- amorphous GeSe2, one Ne atom, at one cell's bottleneck, in a ring of 10 Ge and 10 Se atoms, centred 2.5 Å from the nearest atom of the undisturbed glass, closest contact Ne to Se 2.78 Å: transition-state theory on r²SCAN+rVV10 (remark: not checked against measurements; a learned potential made the glass; uncertain by an order of magnitude or more; a real film may be far more permeable) common logarithm of that cell's permeation coefficient in mol/(m s Pa) for a dilute gas at 25 °C -17.2, common logarithm of that cell's permeation coefficient in mol/(m s Pa) for a dilute gas at 200 °C -15.9, common logarithm of that cell's permeation coefficient in mol/(m s Pa) for a dilute gas at 400 °C -15.2
- a-GeS2, one HF molecule, at the bottleneck of one simulation cell, centered 2.38 Å from the nearest atom of the unperturbed glass, shortest guest–host contact H···S 2.01 Å: transition-state theory on r²SCAN+rVV10 (remark: not checked against measurements; a learned potential made the glass; uncertain by an order of magnitude or more; a real film may be far more permeable) common logarithm of that cell's permeation coefficient in mol/(m s Pa) for a dilute gas at 200 °C -14.5, common logarithm of that cell's permeation coefficient in mol/(m s Pa) for a dilute gas at 400 °C -14.6
- a-Y2Si2O7, one Ar atom, at one cell's bottleneck, in a ring of 2 Y, 3 Si and 5 O atoms, centred 1.68 Å from the nearest atom of the undisturbed glass, closest contact Ar to O 2.43 Å: transition-state theory on r²SCAN+rVV10 (remark: not checked against measurements; a learned potential made the glass; uncertain by an order of magnitude or more; a real film may be far more permeable) common logarithm of that cell's permeation coefficient in mol/(m s Pa) for a dilute gas at 25 °C -65.0, common logarithm of that cell's permeation coefficient in mol/(m s Pa) for a dilute gas at 200 °C -46.3, common logarithm of that cell's permeation coefficient in mol/(m s Pa) for a dilute gas at 400 °C -36.8, common logarithm of that cell's permeation coefficient in mol/(m s Pa) for a dilute gas at 900 °C -27.2
- a-TiSi2O6, one triplet O2 molecule, at one cell's bottleneck, in a ring of 3 Ti, 3 Si and 6 O atoms, centred 2.09 Å from the nearest atom of the undisturbed glass, closest contact O to O 2.54 Å: transition-state theory on r²SCAN+rVV10 (remark: not checked against measurements; a learned potential made the glass; the search can miss sites where the gas takes an electron or reacts; uncertain by an order of magnitude or more; a real film may be far more permeable) common logarithm of that cell's permeation coefficient in mol/(m s Pa) for a dilute gas at 25 °C -28.8, common logarithm of that cell's permeation coefficient in mol/(m s Pa) for a dilute gas at 200 °C -23.9, common logarithm of that cell's permeation coefficient in mol/(m s Pa) for a dilute gas at 400 °C -21.3, common logarithm of that cell's permeation coefficient in mol/(m s Pa) for a dilute gas at 900 °C -18.6